We ran optB88-vdW//rev-vdW-DF2 on Al(N(CH₃)₂)2Cl(ads) on NiAl(100) (Al termination) (remark: the same calculation in rev-vdW-DF2 missed its lab check on binding energies) and found that its ΔG of adsorption at 200 °C and a pressure of 10 Pa, harmonic adsorbate model is -2.08 eV, its ΔG of adsorption at 300 °C and a pressure of 10 Pa, harmonic adsorbate model is -1.75 eV and its ΔG of adsorption at 400 °C and a pressure of 10 Pa, harmonic adsorbate model is -1.43 eV.
We ran RPBE//rev-vdW-DF2 on CH₃NH₂ on the (111) surface of platinum (remark: the same calculation in rev-vdW-DF2 missed its lab check on binding energies) and found that its ΔG of adsorption at 200 °C and a pressure of 10 Pa, harmonic adsorbate model is 0.63 eV, its ΔG of adsorption at 300 °C and a pressure of 10 Pa, harmonic adsorbate model is 0.87 eV and its ΔG of adsorption at 400 °C and a pressure of 10 Pa, harmonic adsorbate model is 1.12 eV.